Calculated properties

Task: estimate the r²SCAN+rVV10+SOC result for the Cu2 Hf1 Se4 Tl2 (010) surface [No. 12] (d_slab = 7.7 Å) (remark: doubtful: it includes the strain energy of another functional's geometry).
Answer: surface energy γ 0.54 J m-2

Q: What does r²SCAN+rVV10 give for a neutral thallium vacancy defect in Cl5 Cs2 Tl1 [No. 107] (32-atom cell, μi = μi(pure element)) (remark: doubtful: it includes the strain energy of another functional's geometry)?
A: The E_form is 4.45 eV.